Ge2MoSi2Ti in #38 (uniaxial [001] strain of +2%) was studied in DFT (PBEsol), where its volume equals 15 Å³/atom.

BeCu2SiTe4 in #82 was studied in DFT-LDA, where its calculated band gap equals 0.5 eV.